First-principles data

| crystal | space group | functional | result |
|---|---|---|---|
| KPbSb | P63mc | r²SCAN+rVV10 | shortest Pb–Sb bond length 2.99 Å; shortest K–Sb bond length 3.47 Å |
| Ba2PoO5 | C2/c, No. 15 | r²SCAN | shortest Po–O bond length 2.01 Å; shortest Ba–O bond length 2.63 Å |
| NaAgCu2F8 | I-4, No. 82 | r²SCAN+U | shortest Cu–F bond length 1.75 Å; shortest Ag–F bond length 2.11 Å; shortest Na–F bond length 2.29 Å |
| CmPO4 | P21/c | r²SCAN | shortest P–O bond length 1.53 Å; nearest-neighbour distance d(Cm–O) 2.42 Å |